Formula & Space group & System & Method & Lattice contribution to the thermal conductivity along a within one grain of size 100 nm [W/m·K] & Lattice thermal conductivity along the b axis within a single 100 nm grain [W/m·K] & c-axis lattice thermal conductivity of a single 100 nm grain [W/m·K] \\
\hline
ZnInGaTeSe3 & P1 & at 300 K & r²SCAN+rVV10 & 2.5 & 2.6 & 3.3 \\
monoclinic MgSiAsP & No. 9 & for T = 600 K & r2SCAN & 4.4 & 4.0 & 4.1 \\